First-principles data

Formula & Case & Method & Remark & Energy of the transition state relative to the neutral dangling bond alone and H2O in the gas [eV] \\
\hline
Si dangling-bond defect with O_3 back-bonding near the interface of nitrided SiO$_{2}$ on Si$_{0.75}$Ge$_{0.25}$(110) under strain to Si & 6.1 Å into the amorphous SiO2 from interface 1, total charge 0, reaction: Si• + H2O → Si-OH + H & HSE06 & one path at one site in one model; the bonds that change differ from those named; only one step of a longer route, starting from an intermediate; not checked against measurements & 0.41 \\